* (2×2)-O/Ru(0001) (0.25 ML, hcp hollow), Zr atom (bonded to 4 Cl, and to O and Ru of the surface) of intact adsorbed ZrCl4, coverage 0.99 per nm²: r2SCAN+rVV10 shortest bond length Zr-Cl 2.35 Å, longest bond length Zr-Cl 2.55 Å, bond length Zr-O (to the surface) 2.02 Å, bond length Zr-Ru (to the surface) 2.74 Å, height above the adsorbate-free surface's top heavy atom 1.5 Å
* Zr(CH3NCH2) adsorbed on Si-terminated ZrSi2(021) (axes c < a < b): RPBE//rev-vdW-DF2 (remark: the same calculation in rev-vdW-DF2 missed its lab check) formation energy (against Zr(s), CH4(g), NH3(g) and H2(g)) 1.54 eV
* 4H-SiC (P63mc) with Sb on 1.56% of the C sites (7.6×10²⁰ cm⁻³), periodic array of neutral dopants, site beside 4 Si (hexagonal), at the undoped r2SCAN lattice, site symmetry 3m, no spin-orbit coupling: r2SCAN meta-GGA (remark: not checked against measurements; another form is close in energy, and other methods may prefer it; the valence band edge is ill-defined) mean energy of the Sb p level in the valence band (above the valence band edge) -0.020 eV, bottom of the Sb p level in the valence band (above the valence band edge) -0.31 eV, top of the Sb p level in the valence band (above the valence band edge) 0.32 eV, filling of the Sb p level in the valence band 100 %, share on Sb of the Sb p level in the valence band 29 %
* the gas-phase reaction SnMe4 + HF → SnMe3F + CH4: CCSD(T)//PBE0-D3(BJ) (remark: not checked against measurements; the barrier from the reactants' complex may be much higher) activation enthalpy at 298 K (one step, from separated reactants) 97.3 kJ/mol
* acetone adsorbed on hydroxylated α-Al2O3(0001), with 15.3 bridging OH per nm², coverage 0.73 per nm², intact: RPBE-D3//r2SCAN+rVV10 (remark: not checked against measurements) adsorption energy (negative if bound) -0.60 eV
* amorphous In-Ga-Zn oxide (In:Ga:Zn = 1:1:4), O atom (bonded to 1 In and 3 Zn; 2.98 Å from the defect) at an O vacancy holding one H (charge -1; as H on metal; the missing O was bonded to 1 In and 2 Zn; nearest metals Zn at 1.9 Å, Zn at 1.9 Å, In at 2.5 Å, Zn at 3.0 Å and Ga at 3.1 Å): HSE06 on r2SCAN geometries (remark: such values missed their lab check; a learned potential made the glass; metals trap two of the electrons, and in HSE06 such forms are almost never as stable as charge +1; includes a lasting rearrangement of the glass) quadrupole coupling C_Q of ¹⁷O 3.99 MHz
* monoclinic (P21/c) ZrO2 with N on 3.12% of the anion sites and compensating vacancies on 1.56% of the O sites, clamped to the polar phase's (001) plane at -2% biaxial strain, in its own lowest orientation, Zr32O61N2 cell: r2SCAN meta-GGA (remark: not checked against measurements) theoretical band gap (counting any defect levels) 3.8 eV
* gaseous InH2(PH3), name: dihydrido(phosphine)indium: ωB97X-D3(BJ) In-H distance (center to ligand) 1.742 Å, In-P distance 2.724 Å, H-In-H angle 121 degrees, H-In-P angle 96 degrees
* appearance of F⁺ from gaseous SiHFI2 under electron impact (co-products: SiHI2 + 2 e⁻): ωB97M-V//ωB97X-D3(BJ) (remark: not checked against measurements) thermochemical threshold energy at 0 K 23.77 eV
* reaction Al(MeCp)(CH3)2* → Al(MeCp)(CH3)* + CH3* on Al/Sc-terminated Al3Sc(111): rev-vdW-DF2 Al-C distance in the transition state (breaking bond) 2.46 Å, magnitude of the transition state's imaginary frequency (rigid slab) 159 cm-1, net Bader charge on the adsorbate in the transition state -1.11 e, zero-point correction to the forward barrier -0.01 eV
* CH3C(C)CH* on Al/Co-terminated CoAl(110): r2SCAN+rVV10//rev-vdW-DF2 (remark: the same calculation in rev-vdW-DF2 missed its lab check; the slab's lower magnetic state isn't used) formation energy (against CH4(g) and H2(g)) 4.44 eV
* HfO2(-111) (monoclinic, hydroxylated, 2.3 terminal OH nm⁻² + 2.3 bridging OH nm⁻²), surface Hf atom (bonded to 6 O, and to N of the adsorbate; 1.6 Å below the adsorbate-free surface's top heavy atom) beside the adsorbed product of the step (O)2Hf(NMe2)2* + H2O → (O)2Hf(NMe2)(OH)* + HNMe2 (earlier: Hf(NMe2)4 binds at O-H and loses NMe2 as HNMe2, then the grafted group loses NMe2 as HNMe2 to another O-H), coverage 0.76 per nm²: PBEsol ΔSCF on r2SCAN+rVV10 geometries (remark: its lab check passed, but had no case like this; the product may have lower forms; less sure for a transition metal in a compound) core-level Hf 4f7/2 binding-energy shift (relative to the substrate's own line) 0.08 eV